Simulation summary

When Sn4Si12C4Ge11P in Cm is calculated with GGA-PBEsol, the density of states within about 0.4 eV of the Fermi level is 0.130 states/eV per atom.
We ran HSE on Ca2MgCu4Si3 in P-4m2 and found that its density of states within about 0.4 eV of the Fermi level is 0.310 states/eV per atom.
When Mg2ZnGa9 in P4/mmm is calculated with HSE, the density of states within about 0.4 eV of the Fermi level is 0.319 states/eV per atom.
When Fe3PtNi3 in I4mm is calculated with r²SCAN, the density of states within about 0.4 eV of the Fermi level is 0.847 states/eV per atom, the spin polarisation near the Fermi level is -61.66 % and the largest spin moment on one atom is 2.985 μB.
We ran TASK on the neutral Va_S defect (next to 2 Sn and 1 V) in VSnS4 in P2/c (24-atom cell) and found that its density of states within about 0.4 eV of the Fermi level is 0.271 states/eV per atom, its spin polarisation near the Fermi level is 99.67 %, its net spin moment of the cell is 6 μB and its largest spin moment on one atom is 1.889 μB.
We ran r²SCAN on Cu4In5Sn3 in I-42m and found that its density of states within about 0.4 eV of the Fermi level is 0.324 states/eV per atom.
We ran r²SCAN on the Cd_In defect (next to 4 In and 2 Se) in In2Se in C2/m (1 in 16) and found that its density of states within about 0.4 eV of the Fermi level is 0.201 states/eV per atom.
When the Fe_Ni defect in NiAgCu2Al6 in P3m1 (1 in 4) is calculated with r2SCAN+rVV10, the density of states within about 0.4 eV of the Fermi level is 0.214 states/eV per atom.
When the neutral Va_Ca defect (site 1 of 2) in Ca2Au2PSb in P3m1 (24-atom cell) is calculated with HSE (remark: doubtful), the density of states within about 0.4 eV of the Fermi level is 0.204 states/eV per atom.
When a neutral Ge interstitial in Y4FeGe8 in Pmm2 (26-atom cell) is calculated with r²SCAN, the density of states within about 0.4 eV of the Fermi level is 0.393 states/eV per atom, the spin polarisation near the Fermi level is -18.76 %, the net spin moment of the cell is 3.729 μB and the largest spin moment on one atom is 1.818 μB.
When Sc6Au5Ag in Cmmm is calculated with r2SCAN+SOC, the density of states within about 0.4 eV of the Fermi level is 0.701 states/eV per atom.
When the Ni_Au defect (next to 6 Ga and 3 Sc) in ScAuGa in P31m (1 in 9) is calculated with OFR2, the density of states within about 0.4 eV of the Fermi level is 0.328 states/eV per atom.